{"compound": "clean mixed-dimer InP(001)-(2×4) surface", "system": "neutral Be atom on In's site, 2.77 nm² cell", "method": "r²SCAN+rVV10", "mean length of the Be atom's bonds to the host (in the top atomic layer) [Å]": 2.42, "mean length of the Be atom's bonds to the host (in the second atomic layer (a fourfold site next to two cations)) [Å]": 2.40, "mean length of the Be atom's bonds to the host (in the second atomic layer (a threefold site next to one cation)) [Å]": 2.29, "mean length of the Be atom's bonds to the host (in the fourth atomic layer) [Å]": 2.22, "mean length of the Be atom's bonds to the host (in the sixth atomic layer) [Å]": 2.24}